DFT results

Crystal	Case	Functional	Remark	Result
amorphous multicomponent oxide with In, Ga and Zn cations in a mole ratio of 3:2:1	O atom (bonded to 3 In and 1 Ga; 2.84 Å from the defect) at an O vacancy holding two H (charge 0; as two H on metals; the missing O was bonded to 3 In and 1 Ga; nearest metals In at 2.1 Å, Ga at 2.2 Å, In at 2.4 Å, In at 2.4 Å and Ga at 3.7 Å)	LAK on r2SCAN geometries	such values missed their lab check; a learned potential made the glass; the sign means little, as η is near 1	¹⁷O quadrupole coupling C_Q (eQV_zz/h) 1.80 MHz
amorphous indium-gallium oxide (1:5 In:Ga)	O atom (bonded to 3 Ga at 1.88 to 1.96 Å), quenched structure 4, no defects	LAK on r2SCAN geometries	such values missed their lab check; a learned potential made the glass	¹⁷O quadrupole coupling C_Q (eQV_zz/h) 6.42 MHz
amorphous indium-gallium oxide (2:1 In:Ga)	O atom (bonded to 4 In; 3.95 Å from the defect) at an O vacancy (charge +2; the missing O was bonded to 4 In; nearest metals In at 2.3 Å, In at 2.3 Å, In at 2.5 Å, In at 2.7 Å and Ga at 3.8 Å)	LAK on r2SCAN geometries	such values missed their lab check; a learned potential made the glass	¹⁷O quadrupole coupling C_Q (eQV_zz/h) -2.33 MHz
amorphous indium-gallium oxide (1:1 In:Ga)	O atom (bonded to 2 In and 1 Ga; 2.98 Å from the defect) at an O vacancy with one H 3.0 Å away (charge +1; as H on metal; the missing O was bonded to 2 In and 2 Ga; the metals nearest to the vacant site are In at 2.2 Å, Ga at 2.4 Å, Ga at 2.4 Å, In at 2.8 Å and Ga at 3.4 Å)	r2SCAN	such values missed their lab check; a learned potential made the glass	¹⁷O quadrupole coupling C_Q (eQV_zz/h) -4.64 MHz; η_Q 0.83
Ga₂O₃ (amorphous)	O atom (bonded to 4 Ga at 1.91 to 2.14 Å), quenched structure 5, no defects	r2SCAN with semicore states	such values missed their lab check; a learned potential made the glass	¹⁷O quadrupole coupling C_Q (eQV_zz/h) 2.69 MHz
amorphous multicomponent oxide with In, Ga and Zn cations in a mole ratio of 2:1:2	O atom (neighbours Ga at 1.84 Å (which has 4 O), Zn at 2.02 Å (5 O), Zn at 2.04 Å (4 O); 2.44 Å from the defect) at interstitial H (charge -1; as H on metal; nearest metals Zn at 1.7 Å, Ga at 2.0 Å, Zn at 2.0 Å, Ga at 3.1 Å and Zn at 3.2 Å)	LAK on r2SCAN geometries	such values missed their lab check; a learned potential made the glass; usually not the lowest form at this charge	¹⁷O quadrupole coupling C_Q (eQV_zz/h) 4.51 MHz; η_Q 0.07
amorphous indium-zinc oxide (2:1 In:Zn)	O atom (bonded to 4 Zn; 3.08 Å from the defect) at interstitial H (charge -1; as a hydroxyl; nearest metals Zn at 2.4 Å, Zn at 2.7 Å, Zn at 2.7 Å, In at 2.8 Å and In at 2.9 Å)	r2SCAN	such values missed their lab check; a learned potential made the glass; it may ionize in a larger cell; metals trap two of the electrons, and in HSE06 such forms are almost never as stable as charge +1; includes a lasting rearrangement of the glass	¹⁷O quadrupole coupling C_Q (eQV_zz/h) -2.49 MHz; η_Q 0.86
amorphous indium-zinc oxide (1:1 In:Zn)	O atom (bonded to 2 In and 2 Zn; 3.10 Å from the defect) at an O vacancy (charge 0; the missing O was bonded to 1 In and 2 Zn; nearest metals Zn at 1.4 Å, Zn at 1.7 Å, In at 1.9 Å, Zn at 3.4 Å and Zn at 3.5 Å)	HSE06 on r2SCAN geometries	such values missed their lab check; a learned potential made the glass	¹⁷O quadrupole coupling C_Q (eQV_zz/h) 1.88 MHz
amorphous gallium-zinc oxide (1:1 Ga:Zn)	O atom (neighbours Ga at 1.90 Å (which has 4 O), Zn at 1.99 Å (4 O), Zn at 2.15 Å (5 O), Zn at 2.21 Å (4 O); 2.55 Å from the defect) at an O vacancy (charge 0; the missing O was bonded to 2 Ga and 1 Zn; nearest metals Zn at 1.5 Å, Ga at 1.6 Å, Ga at 2.5 Å, Zn at 3.0 Å and Ga at 3.3 Å)	r2SCAN	such values missed their lab check; a learned potential made the glass	¹⁷O quadrupole coupling C_Q (eQV_zz/h) -4.75 MHz; η_Q 0.52
amorphous multicomponent oxide with In, Ga and Zn cations in a mole ratio of 10:1:1	O atom (bonded to 3 In; 2.89 Å from the defect) at interstitial H (charge +1; as a hydroxyl; nearest metals In at 2.4 Å, In at 2.6 Å, In at 2.7 Å, In at 2.8 Å and In at 3.1 Å)	LAK on r2SCAN geometries	such values missed their lab check; a learned potential made the glass; the sign means little, as η is near 1	¹⁷O quadrupole coupling C_Q (eQV_zz/h) 4.14 MHz
amorphous multicomponent oxide with In, Ga and Zn cations in a mole ratio of 2:3:1	O atom (bonded to 1 In, 1 Ga and 1 Zn; 3.30 Å from the defect) at an O vacancy (charge 0; the missing O was bonded to 1 In, 1 Ga and 2 Zn; nearest metals Ga at 1.3 Å, Zn at 1.8 Å, Zn at 1.9 Å, In at 2.4 Å and In at 3.3 Å)	LAK on r2SCAN geometries	such values missed their lab check; a learned potential made the glass	¹⁷O quadrupole coupling C_Q (eQV_zz/h) 4.39 MHz
amorphous indium-zinc oxide (1:5 In:Zn)	O atom (bonded to 1 In and 3 Zn; to 2 In and 2 Zn without the defect; 2.61 Å from the defect) at interstitial H (charge -1; as H on metal; nearest metals In at 1.8 Å, Zn at 2.7 Å, In at 2.8 Å, Zn at 2.9 Å and Zn at 2.9 Å)	r2SCAN	such values missed their lab check; a learned potential made the glass; usually not the lowest form at this charge; includes a lasting rearrangement of the glass	¹⁷O quadrupole coupling C_Q (eQV_zz/h) -3.47 MHz; η_Q 0.80
amorphous gallium-zinc oxide (2:1 Ga:Zn)	O atom (neighbours Ga at 1.87 Å (which has 4 O), Ga at 1.90 Å (4 O), Ga at 1.91 Å (4 O); 2.51 Å from the defect) at an O vacancy (charge 0; the missing O was bonded to 2 Ga and 1 Zn; nearest metals Ga at 1.6 Å, Zn at 1.8 Å, Ga at 2.3 Å, Ga at 2.5 Å and Zn at 3.4 Å)	LAK on r2SCAN geometries	such values missed their lab check; a learned potential made the glass	¹⁷O quadrupole coupling C_Q (eQV_zz/h) 5.08 MHz; η_Q 0.23
InGaZnO₄ (amorphous)	O atom (bonded to 2 In and 1 Ga; 3.07 Å from the defect) at interstitial H (charge -1; as a hydroxyl; nearest metals Ga at 2.6 Å, Ga at 2.7 Å, In at 2.9 Å, Ga at 3.0 Å and Ga at 3.4 Å)	r2SCAN	such values missed their lab check; a learned potential made the glass; metals trap two of the electrons, and in HSE06 such forms are almost never as stable as charge +1; includes a lasting rearrangement of the glass	¹⁷O quadrupole coupling C_Q (eQV_zz/h) 5.16 MHz; η_Q 0.51
amorphous multicomponent oxide with In, Ga and Zn cations in a mole ratio of 1:2:1	O atom (bonded to 1 In, 1 Ga and 1 Zn; 3.72 Å from the defect) at an O vacancy holding one H (charge +1; as H on metal; the missing O was bonded to 1 In and 2 Ga; nearest metals Ga at 1.6 Å, Ga at 2.8 Å, In at 2.8 Å, In at 2.9 Å and Zn at 3.2 Å)	HSE06 on r2SCAN geometries	such values missed their lab check; a learned potential made the glass	¹⁷O quadrupole coupling C_Q (eQV_zz/h) 5.04 MHz
amorphous In-Ga oxide (In:Ga = 1:2)	O atom (bonded to 3 Ga at 1.86 to 1.97 Å), defect-free, quenched sample 3	LAK on r2SCAN geometries	such values missed their lab check; a learned potential made the glass	¹⁷O quadrupole coupling C_Q (eQV_zz/h) 5.79 MHz